Within MACE-MPA-0 (machine-learned potential), YAu2Al2 in I4/mmm (remark: without LO-TO splitting) is found to have a highest optical phonon frequency at Γ of 290 cm-1. A substitutional Nb impurity at the Ta site (next to 6 Ir, 5 Si and 4 Ta) in monoclinic ZrTa3Ir4Si4 in Pm (1 in 6) was studied in DFT-r2SCAN, where its mean density of states in a window of roughly ±0.4 eV centred on E_F equals 0.387 states/eV per atom. A (100) surface slab of Rb2NiSb2 (about 7 Å thick (on the ordered crystal's own axes), with As for the outermost Sb) was studied in DFT-PBEsol, where its average nearest-neighbor distance equals 2.766 Å, its height difference Δz between the highest and lowest atoms equals 5.596 Å and its d_NN between a substituted site and the rest of the film equals 2.285 Å. A substitutional As impurity at the Si site (next to 4 Mo, 6 Si and 2 W) in orthorhombic W2TiMoSi4 in Pmm2 (1 in 16) was studied in DFT-r2SCAN, where its cell parameter a equals 3.171 Å, its lattice parameter b equals 7.266 Å, its c lattice constant equals 10.35 Å, its average distance from the dopant site to its 12 nearest neighbors equals 2.844 Å and its volumetric strain based on volume per atom equals 0.923 %. Within DFT-HSE06, C substituting for N (site 2 of 8) in Hf2ZrTi5N8 in R3m (12.5% C) is found to have a mean density of states in a window of roughly ±0.4 eV centred on E_F of 0.286 states/eV per atom. The (010) face of orthorhombic Ti6RuCu5 in Cmm2 (6.5 Å film) was studied in DFT-HSE06, where its calculated band-gap energy equals 0.0 eV. Within DFT-HSE06, the neutral Bi vacancy (site 1 of 2) in rhombohedral LiRuBi2O6 in R3 (30-atom cell, from the pure elements) (remark: not the ground state; doubtful: it includes the strain energy of another functional's geometry) is found to have a defect formation enthalpy ΔH_f of 5.8 eV. Within DFT-r2SCAN, rhombohedral Sr2Ca2Pt2Pd in R3m is found to have a v_t (polycrystal) of 1.766 km s⁻¹ and a Debye temperature (elastic) of 198.2 K. The (001) surface of Hf6MnZn5 in Immm (20.5 Å film) was studied in DFT-r2SCAN, where its average nearest-neighbor distance equals 2.764 Å, its distance between the top and bottom atomic planes of the slab equals 18.94 Å and its minimum atomic pair distance r_min equals 2.639 Å. A substitutional As impurity at the Mg site in tetragonal magnesium aluminate in I41/amd (1 in 4) was studied in HLE17, where its net spin magnetization integrated over the cell equals 1.002 Bohr magnetons and its maximum site-projected spin moment equals 0.470 Bohr magnetons. Within vdW-DF3-opt1, B substituting for N in NbCrN in P4/nmm (1 in 8) (remark: doubtful: it includes the strain energy of another functional's geometry) is found to have a ΔE_sub of 2.4 eV. Within SevenNet-0 (machine-learned potential), rhombohedral HfZr3Cr2Mn6 in R3m is found to have a formation energy per atom of -0.2 eV per atom.